Computed values

Compound & Case & Theory & Remark & Core-level Si 2p binding-energy shift (relative to the same atom without the defect) [eV] \\
\hline
Si$_{2}$N$_{2}$O/Si(001) stack & Si atom (bonded to 2 O at 1.59 to 1.60 Å and 2 N at 1.65 to 1.83 Å; 2.8 Å from the defect's centre; 3.9 Å into the amorphous Si2N2O from the interface) at an O vacancy (charge +2; 2.8 Å into the amorphous Si2N2O from the interface) in a stack & HSE06 ΔSCF & atoms' shifts narrowly missed their lab check; one small model of the interface; the frozen core made Si's shifts 12% too large in test molecules & 1.04 \\